First-principles data

A Ga atom (with a share of the trapped electrons; neighbours O at 1.85, 1.92 and 1.96 Å; nearest metal In at 2.76 Å; 1.69 Å from the defect) at an O vacancy (charge 0; the missing O was bonded to 1 In, 1 Ga and 2 Zn; nearest metals Ga at 1.7 Å, In at 1.8 Å, Zn at 2.5 Å, Zn at 2.6 Å and Ga at 3.4 Å) in amorphous InGaZnO4 (cooled at 270 K/ps) was studied in LAK ΔSCF on r2SCAN geometries (remark: not checked against measurements; a learned potential made the glass), where its Ga 2p chemical shift in binding energy, referenced to the average of all Ga sites in the defect-free film equals -0.49 eV.